First-principles data

crystal & case & functional & density of states within about 0.2 eV of the Fermi level [states/eV per atom] & energy relative to the unstrained cell [meV/atom] & mean in-plane stress, positive in tension [GPa] \\
\hline
C49 ZrSi$_2$ & (001)-plane biaxial strain: +0.5% & vdW-DF2 & 0.291 & 0.578 & 0.976 \\